Computed values

* tetragonal Pd2ZnIn (P4/mmm), Cd replacing In, 1/8 substitution: GAM (remark: doubtful: it includes the strain energy of another functional's geometry) substitution energy E_sub 0.23 eV
* cubic YbB6 (110) surface (Pm-3m), d_slab = 14.5 Å: DFT-PBEsol workfunction 5.22 eV [experimental value: YbB6 (Pm-3m): work function 3.13 eV (Richardson constant 2.5 A/cm2K2)]
* triclinic GaAl3N2As2 (P1): vdW-DF-cx computed band-gap energy 0.00 eV
* triclinic Sr2Pt2GaSn3 (P1): EV93 D(E) averaged from about 0.4 eV below to about 0.4 eV above E_F 0.354 states/eV per atom
* monoclinic Zn6Se5Te (Cm), neutral Zn vacancy (site 5 of 6), pure-element reservoirs, 36-atom supercell: PET-OMat-S (machine-learned potential) defect formation energy 2.66 eV
* Zr2TiSiO8 (Cmm2), Sb substituting for Ti, 1 in 4: hybrid DFT (HSE06) lattice constant a 6.503 Å, b 6.573 Å, cell length c 6.119 Å, ⟨d_NN⟩ (dopant site, 6-fold coordination) 1.983 Å, per-atom volume change ΔV/V_0 1.021 %
* trigonal Hf2Zr2TaS10 (P-3m1), neutral O at an interstitial site, pure-element reservoirs, 45-atom supercell: DFT (LDA) (remark: doubtful: it includes the strain energy of another functional's geometry) defect formation energy -1.53 eV
* monoclinic Y4N2STe2 (C2/m): AK13 hole effective mass m_h* harmonically averaged over directions 0.482 m0
* InAl3AsSb3 (Cm), (010) surface, 10.8 Å film: PET-OMAD-S (machine-learned potential) γ_surf 0.54 J m⁻²
* TaNb3Pt8 (Immm): DFT-PBEsol volume 15.9 Å³ per atom
* MgV2Cl6 (C2/m), sheet, 2 layers: SCAN+rVV10 (remark: not the ground state) maximum site-projected spin moment 2.656 μB
* Sr2Pd3AgBi4 (P-4m2), neutral Ag interstitial, 30-atom cell: BEEF-vdW D(E) averaged from about 0.4 eV below to about 0.4 eV above E_F 0.415 states/eV per atom
* triclinic Ni4Al2Si5Ge (P1): SevenNet-l3i5 (machine-learned potential) volume 13.5 Å³ per atom
* rhombohedral In7PAs4Sb2 (R3m), neutral In vacancy (site 3 of 7), 42 atoms/cell: DFT (r2SCAN) average outward breathing displacement of the defect's nearest neighbours -0.471 Å, largest host-atom relaxation distance 0.539 Å
* hexagonal TaC (P63/mmc), Mo replacing Ta, 1/18 substitution: DFT (r2SCAN) lattice constant a 3.126 Å, cell length c 5.522 Å, ⟨d_NN⟩ (dopant site, 6-fold coordination) 2.282 Å, per-atom volume change ΔV/V_0 -0.536 %
* hexagonal GdCuCd (10-10) surface (P-62m), d_slab = 6.4 Å: hybrid DFT (HSE06) workfunction 3.18 eV
* CsLi2Br3 (P-4m2): DFT (r2SCAN) computed max. energy gap near E_F 5.335 eV, computed HOMO-LUMO energy gap ΔE_HL 5.335 eV
* NiAg2CuO4 (P2/m), Fe substituting for Ni, 1 in 4: DFT-PBEsol (remark: doubtful) substitution energy E_sub -1.45 eV
* cubic HfPtCuIn (110) surface (F-43m), d_slab = 6.8 Å: DFT (LDA) (remark: doubtful: it includes the strain energy of another functional's geometry) γ_surf 1.96 J m⁻²
* rhombohedral ScZr4Se8 (R-3m), neutral Zr vacancy (site 1 of 2), 26 atoms/cell: DFT (r2SCAN) average outward breathing displacement of the defect's nearest neighbours -0.026 Å, largest host-atom relaxation distance 0.184 Å
* tetragonal SrRhIrGe2 (I-4m2): hybrid DFT (HSE06) D(E) averaged from about 0.4 eV below to about 0.4 eV above E_F 0.223 states/eV per atom
* monoclinic CaLaCuTe3 (010) surface (P21/m), d_slab = 8.6 Å: DFT (LDA) VBM depth below vacuum 4.82 eV
* alpha-Ti (P63/mmc), Ga at a substitutional site, 1/36 substitution: hybrid DFT (HSE06) D(E) averaged from about 0.4 eV below to about 0.4 eV above E_F 0.670 states/eV per atom
* tetragonal Ti4Mo3Al9 (P4/mmm), neutral Ti vacancy (site 3 of 3), pure-element reservoirs, 32-atom supercell: MACE-MPA-0 (machine-learned potential) defect formation energy 1.70 eV
* tetragonal PdFeOTe (101) surface (P4/nmm), d_slab = 7.0 Å: DFT-PBEsol γ_surf 0.85 J m⁻²
* monoclinic InTaO3 (100) surface (C2/m), d_slab = 9.5 Å: DFT-PBEsol γ_surf 0.75 J m⁻²
* Bi-I, As at a substitutional site, 1/32 substitution: DFT (r2SCAN) substitution energy E_sub 0.13 eV
* rhombohedral Mg4Pt2Ag (R-3m), neutral H at an interstitial site, 28 atoms/cell: vdW-DF2 D(E) averaged from about 0.4 eV below to about 0.4 eV above E_F 0.318 states/eV per atom
* Na12Np4O15N (Cmm2): MS-B86bl maximum site-projected spin moment 2.123 μB
* Mg7CuSi4 (Pm), far pair: DFT (LDA) D(E) averaged from about 0.4 eV below to about 0.4 eV above E_F 0.280 states/eV per atom
* monoclinic HfMnO4 (010) surface (P2/c), d_slab = 5.1 Å: PBEsol+DMFT (remark: not the ground state) largest screened d-shell local moment in the paramagnetic phase 2.892 μB, highest instantaneous on-site magnetic moment of the d electrons 3.100 μB
* trigonal Nb2Pt3S6Se4 (P3m1), Ta replacing Nb (next to 6 S), 1/6 substitution: hybrid DFT (HSE06) D(E) averaged from about 0.4 eV below to about 0.4 eV above E_F 0.220 states/eV per atom